Simulation summary

* V₅WRu₄ in P4/mmm, tetragonal, (1 1 0) slab, 4.2 Å thick film: HSE06 hybrid DFT computed electronic band gap 0.0 eV